Simulation summary

At the r²SCAN+rVV10 level, a Cl atom (in Cl3Ti; bonded to Ti) of reacted TiCl4 (split into Cl3Ti (on Ge and Si) and Cl (on Si)) on bare Si0.5Ge0.5(100), with buckled dimers (p(2×2)) (coverage 0.82 per nm²) (remark: one random arrangement of the alloy; other products may be lower) shows a bond length Cl-Ti of 2.20 Å and a height above the adsorbate-free surface's top heavy atom of 3.4 Å.